Calculated properties

SevenNet-l3i5+D3(BJ) (machine-learned potential) gives Hf₂SrPbO₆ (space group Pmm2, No. 25) (remark: without LO-TO splitting) a top zone-centre optical mode of 747 cm^-1.